{"compound": "3C-SiC", "space_group": "F-43m", "system": "vanadium (V, which isn't a vacancy) on Si's site, 3C polytype, charge -1, spin 1, about Td symmetry, nucleus: V with 4 C at 2.02 Å, part of the defect and with the most spin", "method": "DD-PBE0 on HSE06 geometries", "remark": "not checked against measurements", "quadrupole coupling constant e²qQ/h for ⁵¹V [MHz]": 0.00}